Computed values

Compound & System & Theory & Result \\
\hline
Er-doped polar orthorhombic Hf$_{0.5}$Zr$_{0.5}$O$_{2}$ (Pca2₁) with Er on 6.25% of cation sites and charge-compensating vacancies on 1.56% of O sites & (111) film, in-plane biaxial strain -2%, a single quasi-random Hf$_{15}$Zr$_{15}$Er$_{2}$O$_{63}$ configuration & r²SCAN+rVV10 & mean Z* of Er 3.93 e; mean Z* of Hf 5.21 e; mean Z* of Zr 5.30 e; mean Z* of O -2.63 e \\
Er-doped tetragonal (P42/nmc) ZrO$_{2}$ with Er on 6.25% of cation sites and compensating vacancies on 1.56% of O sites & film constrained in plane to the (111) net of the polar phase, biaxially strained by 0%, own lowest-energy orientation, alloy modeled by one Zr$_{30}$Er$_{2}$O$_{63}$ SQS & r²SCAN+rVV10 & mean Z* of Er 3.99 e; mean Z* of Zr 5.41 e; mean Z* of O -2.70 e \\